Simulation summary

Formula & Theory & Remark & Result \\
\hline
single Pd adatom on Si(100)-(2×1):H (1 H per Si dimer atom) & r²SCAN+rVV10 & - & closest H separation at the diffusion saddle point (lowest-barrier hop) 1.94 Å; height above the topmost atom of the clean surface at the saddle point of the lowest-barrier hop -0.75 Å; Bader charge at the transition state of the lowest-barrier hop -0.29 e; absolute Hirshfeld spin moment of the adatom at the saddle point of the easiest hop 0.00 μB \\
single Pt adatom on diamond(111) passivated by one H per top-layer C atom & r²SCAN+rVV10 & it has partly or wholly broken a bond of the surface & nearest H neighbor distance at the minimum-energy binding site 1.52 Å; perpendicular height over the clean surface's highest atom, in the most favorable site 0.89 Å; Bader charge in the most favourable adsorption site -0.06 e; unsigned Hirshfeld spin moment of the adatom in its ground-state adsorption site 0.00 μB \\